DFT results

Within r2SCAN+rVV10, KMoOCl5(11-1) surface [C2/m] is found to have an E_surf of 0.15 J m⁻².
Within r²SCAN, cubic BaNbO3(310) surface is found to have an E_surf of 1.46 J m⁻².
Bi3Rh3O11(100) surface [Pn-3] was studied in r²SCAN, where its E_surf equals 0.99 J m⁻².
Within r2SCAN+U, CrHfAsO6(10-12) surface [P-31c] is found to have an E_surf of 1.37 J m⁻².
Within r2SCAN+rVV10, CuPS(100) surface [Pnma] is found to have an E_surf of 0.65 J m⁻².
Within r2SCAN+rVV10, MoTc(0001) surface [P-3m1] is found to have an E_surf of 3.33 J m⁻².
Ag2SiTe3(110) surface [Cc] was studied in r2SCAN+rVV10, where its E_surf equals 0.41 J m⁻².
Within r²SCAN, Sc9Re12Ir8N6(0001) surface [P312] is found to have an E_surf of 2.18 J m⁻².
Cu20Ge3Si3(11-20) surface [R3m] was studied in r²SCAN, where its E_surf equals 1.10 J m⁻².
The (10-17) surface of Cs2Sn2O3 [R-3m] was studied in r²SCAN, where its E_surf equals 0.36 J m⁻².
BaPt2Au(10-14) surface [R-3m] was studied in r²SCAN, where its E_surf equals 0.90 J m⁻².
The (100) surface of Pd2Ga2O7 [P2/m] was studied in r²SCAN, where its E_surf equals 1.20 J m⁻².
Within r²SCAN, HfTi4Mo3(10-14) surface [R-3m] is found to have an E_surf of 2.34 J m⁻².
Cs2HgPdF6(210) surface [Fm-3m] (alternative termination) was studied in r²SCAN (remark: perhaps lowered by a distortion), where its E_surf equals 0.51 J m⁻².
Ti3InN(021) surface [Cmcm] was studied in r²SCAN, where its E_surf equals 2.02 J m⁻².
Within r²SCAN, Ti2W3Re2Os(01-15) surface [R-3m] is found to have an E_surf of 3.56 J m⁻².